BaAl$_{4}$O$_{7}$ (P6$_{3}$/m, No. 176) / HISS / modulus of rigidity (Hill average) 99.15 GPa / aggregate Young's modulus Y (VRH) 250.4 GPa / elastic stiffness constant C$_{11}$ 310.9 GPa / elastic stiffness constant C$_{12}$ 134.5 GPa / elastic stiffness constant C$_{13}$ 82.51 GPa / elastic stiffness constant C$_{33}$ 361.5 GPa